Calculated properties

r²SCAN+rVV10 gives Ca3Al2Sb4 [C2/c, no. 15] a second-order elastic constant C11 of 85.2 GPa, a second-order elastic constant C12 of 23.9 GPa, a second-order elastic constant C13 of 27.7 GPa, a second-order elastic constant C22 of 100 GPa, a second-order elastic constant C23 of 24.6 GPa and a second-order elastic constant C33 of 57.7 GPa.
r2SCAN gives YMg2Rh [Cmcm] a second-order elastic constant C11 of 92.7 GPa, a second-order elastic constant C12 of 61.1 GPa, a second-order elastic constant C13 of 60.5 GPa, a second-order elastic constant C22 of 106 GPa, a second-order elastic constant C23 of 43.2 GPa and a second-order elastic constant C33 of 88.7 GPa.
r2SCAN predicts that Nd2Ta2O7Cl2 [C2/m, no. 12] has a second-order elastic constant C11 of 191 GPa, a second-order elastic constant C12 of 68.1 GPa, a second-order elastic constant C13 of 113 GPa, a second-order elastic constant C22 of 337 GPa, a second-order elastic constant C23 of 94.1 GPa and a second-order elastic constant C33 of 246 GPa.
r²SCAN+rVV10 predicts that C16H48Si8 [P-1, no. 2] has a second-order elastic constant C24 of -1.1 GPa, a second-order elastic constant C25 of -1.7 GPa, a second-order elastic constant C26 of -1.8 GPa, a second-order elastic constant C34 of -2.6 GPa, a second-order elastic constant C35 of 1.6 GPa and a second-order elastic constant C36 of -0.2 GPa.
r2SCAN gives RbSn [I41/acd, no. 142] a second-order elastic constant C11 of 21.0 GPa, a second-order elastic constant C12 of 8.9 GPa, a second-order elastic constant C13 of 8.1 GPa, a second-order elastic constant C33 of 25.5 GPa, a second-order elastic constant C44 of 8.5 GPa and a second-order elastic constant C66 of 9.3 GPa.
r2SCAN predicts that Y6C2OS3 [C2/m, no. 12] has a second-order elastic constant C11 of 211 GPa, a second-order elastic constant C12 of 62.8 GPa, a second-order elastic constant C13 of 67.5 GPa, a second-order elastic constant C22 of 212 GPa, a second-order elastic constant C23 of 67.7 GPa and a second-order elastic constant C33 of 205 GPa.
r²SCAN+U+rVV10 gives chromium(III) oxide chloride (CrOCl) [Pmmn, no. 59] a second-order elastic constant C11 of 193 GPa, a second-order elastic constant C12 of 34.7 GPa, a second-order elastic constant C13 of 16.3 GPa, a second-order elastic constant C22 of 263 GPa, a second-order elastic constant C23 of 12.4 GPa and a second-order elastic constant C33 of 34.4 GPa.
r2SCAN predicts that Sc6AsS3 [P21/m] has a second-order elastic constant C44 of 56.2 GPa, a second-order elastic constant C55 of 33.8 GPa, a second-order elastic constant C66 of 64.8 GPa, a second-order elastic constant C15 of 7.4 GPa, a second-order elastic constant C25 of 4.2 GPa and a second-order elastic constant C35 of -2.5 GPa.
r2SCAN gives LiSrLuS3 [C2/m, no. 12] a second-order elastic constant C46 of -3.0 GPa.
r2SCAN gives Ba3Mn3N5 [P-1] a second-order elastic constant C44 of 51.4 GPa, a second-order elastic constant C55 of 31.9 GPa, a second-order elastic constant C66 of 29.9 GPa, a second-order elastic constant C14 of -1.3 GPa, a second-order elastic constant C15 of 6.4 GPa and a second-order elastic constant C16 of 9.6 GPa.
r2SCAN predicts that Pd20Te7 [R-3] has a second-order elastic constant C15 of 3.2 GPa.
r2SCAN predicts that Ag3Au [I4/mmm, no. 139] has a second-order elastic constant C11 of 137 GPa, a second-order elastic constant C12 of 103 GPa, a second-order elastic constant C13 of 103 GPa, a second-order elastic constant C33 of 137 GPa, a second-order elastic constant C44 of 44.0 GPa and a second-order elastic constant C66 of 43.0 GPa.
r2SCAN gives K2Cu3(SeO3)4 [P-1, no. 2] a second-order elastic constant C44 of 7.0 GPa, a second-order elastic constant C55 of 18.9 GPa, a second-order elastic constant C66 of 20.2 GPa, a second-order elastic constant C14 of -6.3 GPa, a second-order elastic constant C15 of -1.2 GPa and a second-order elastic constant C16 of 4.5 GPa.
r²SCAN+rVV10 predicts that Hg2TeBr3 [P21/c] has a second-order elastic constant C11 of 31.4 GPa, a second-order elastic constant C12 of 17.3 GPa, a second-order elastic constant C13 of 13.1 GPa, a second-order elastic constant C22 of 43.9 GPa, a second-order elastic constant C23 of 17.5 GPa and a second-order elastic constant C33 of 29.8 GPa.
r2SCAN gives Hf3Mn2Ga6 [Pmmn, no. 59] a second-order elastic constant C44 of 61.6 GPa, a second-order elastic constant C55 of 74.2 GPa and a second-order elastic constant C66 of 77.7 GPa.
r2SCAN gives Ta3Nb4W4 [C2/m, no. 12] a second-order elastic constant C44 of 71.2 GPa, a second-order elastic constant C55 of 77.0 GPa, a second-order elastic constant C66 of 60.1 GPa, a second-order elastic constant C15 of 6.6 GPa, a second-order elastic constant C25 of -16.2 GPa and a second-order elastic constant C35 of 5.7 GPa.